Calculated properties

1. ordered Hf0.25Ti0.75 (Imm2), (100) surface, 7.5 Å film: revPBE DOS within ~0.2 eV of E_F 1.073 states/eV per atom
2. TiGeSi (F222), (110) surface, 6.3 Å film: optB86b-vdW DOS within ~0.2 eV of E_F 0.515 states/eV per atom
3. ZrOs2 (P63/mmc), (10-10) surface, 9.0 Å film: DFT (PBEsol) DOS within ~0.2 eV of E_F 1.155 states/eV per atom
4. hcp Sr (P63/mmc), (10-10) surface, 10.8 Å film: r2SCAN+D4 (remark: doubtful) DOS within ~0.2 eV of E_F 1.338 states/eV per atom
5. PdAl2 (Fm-3m), (111) surface, 17.2 Å film: DFT (PBEsol) DOS within ~0.2 eV of E_F 0.390 states/eV per atom
6. bcc niobium, (001) surface, 14.7 Å film: WC DOS within ~0.2 eV of E_F 1.154 states/eV per atom
7. CoCu (Pmmn), (001) surface, 5.0 Å film: DFT (PBEsol) DOS within ~0.2 eV of E_F 1.032 states/eV per atom, electron spin polarization in an energy window around E_F -61.82 %, largest on-site spin moment 1.626 Bohr magnetons
8. TaNi3 (Pmmn): optB88-vdW DOS within ~0.2 eV of E_F 0.621 states/eV per atom
9. L11 CoPt, (10-10) surface, 3.8 Å film: DFT (PBEsol) DOS within ~0.2 eV of E_F 1.317 states/eV per atom, electron spin polarization in an energy window around E_F -65.15 %, largest on-site spin moment 2.016 Bohr magnetons
10. RuIr (R-3m), (11-20) surface, 6.7 Å film: DFT (PBEsol) DOS within ~0.2 eV of E_F 1.346 states/eV per atom
11. NbSe2 (niobium diselenide) (P63/mmc), atomically thin sheet, 1 layer: DFT-LDA DOS within ~0.2 eV of E_F 0.891 states/eV per atom
12. ZnSnN2 (zinc tin nitride) (P-6m2): DFT (PBE) (remark: doubtful) DOS within ~0.2 eV of E_F 0.117 states/eV per atom
13. TaNbCP (P-6m2), (11-20) surface, 8.1 Å film: DFT (PBEsol) (remark: doubtful: the cells may differ in a second way, such as a distortion that only some of them made, so their differences needn't come from the stated change) DOS within ~0.2 eV of E_F 0.386 states/eV per atom
14. MnP-type ruthenium monophosphide, (100) surface, 11.0 Å film: DFT-LDA DOS within ~0.2 eV of E_F 0.720 states/eV per atom
15. HfTiSi2 (Pmc21), (010) surface, 5.1 Å film: DFT (PBE) DOS within ~0.2 eV of E_F 1.130 states/eV per atom
16. Ta2PdS6 (C2/m), atomically thin sheet, 2 layers: WC DOS within ~0.2 eV of E_F 0.153 states/eV per atom
17. AgCuAl2, (110)-oriented film, about 8 Å thick, with Au for the outermost Ag: DFT (PBEsol) (remark: doubtful) DOS within ~0.2 eV of E_F 0.357 states/eV per atom
18. MoP4 (molybdenum tetraphosphide) (C2/c), (001) surface, 8.1 Å film: DFT (PBEsol) DOS within ~0.2 eV of E_F 0.373 states/eV per atom
19. Zr2Ni (I4/mcm): DFT (PBEsol) DOS within ~0.2 eV of E_F 1.026 states/eV per atom
20. rock salt zirconium nitride (Fm-3m), (110) surface, 11.4 Å film: DFT (PBE) DOS within ~0.2 eV of E_F 0.425 states/eV per atom
21. MgGdGa (P-62m): r2SCAN meta-GGA (remark: doubtful) DOS within ~0.2 eV of E_F 0.255 states/eV per atom, electron spin polarization in an energy window around E_F 22.33 %
22. SnSb (tin antimonide), (100)-oriented film, about 15 Å thick, with Ge for the outermost Sn: DFT (PBEsol) DOS within ~0.2 eV of E_F 0.492 states/eV per atom
23. IrPt4 (I4/m), (001) surface, 5.9 Å film: PW91 DOS within ~0.2 eV of E_F 1.845 states/eV per atom
24. Co3Pd (Imm2), (100) surface, 3.9 Å film: DFT (PBE) DOS within ~0.2 eV of E_F 1.167 states/eV per atom, electron spin polarization in an energy window around E_F -71.07 %, largest on-site spin moment 1.994 Bohr magnetons